Calculated properties

According to ωB97M-V//ωB97X-D3(BJ), the fragmentation pathway [TaOCl2]⁺ → TaOCl + [Cl]⁺ (gas phase) (remark: not checked against measurements; a ground state's spin is unsure; spin-contaminated; lacks the spin-orbit correction) has an energy of dissociation at 0 K of 9.57 eV. According to ωB97M-V//ωB97X-D3(BJ), the gas-phase dissociation TiMeF2⁻ → TiF2⁻ + CH3 (remark: not checked against measurements; a ground state's spin is unsure) has an energy of dissociation at 0 K of 2.55 eV. At the ωB97M-V//ωB97X-D3(BJ) level, the gas-phase dissociation LaCl3(NHMe2)⁻ → LaCl3⁻ + HNMe2 (remark: not checked against measurements) shows an energy of dissociation at 0 K of 0.63 eV. At the ωB97M-V//ωB97X-D3(BJ) level, the gas-phase dissociation ReO(OH)⁺ → ReO⁺ + OH (remark: not checked against measurements; a ground state's spin is unsure) shows an energy of dissociation at 0 K of 5.10 eV.